compound & case & method & remark & min. Mo-O bond distance [Å] & maximum Mo–O bond length [Å] & smallest bonded Mo–Mo distance [Å] & max. Mo-Mo bond distance [Å] & bond length between surface Mo and adsorbate O [Å] & bond length between surface Mo and adsorbate C [Å] \\
\hline
(110) surface of molybdenum with a 2×1 superstructure of oxygen in threefold hollows at half-monolayer coverage & surface Mo atom (bonded to 2 O and 10 Mo, and to O and C of the adsorbate; 1.0 Å below the adsorbate-free surface's top heavy atom) beside intact adsorbed Mo(CO)6, adsorbed at an areal density of 0.89/nm² & r2SCAN+rVV10 & at best metastable, as a reacted form is lower & 2.05 & 2.08 & 2.62 & 3.23 & 2.21 & 2.44 \\